crystal, case, method, γ_surf [J/m2]
half-Heusler ScPtBi, (331) slab, r²SCAN, 1.26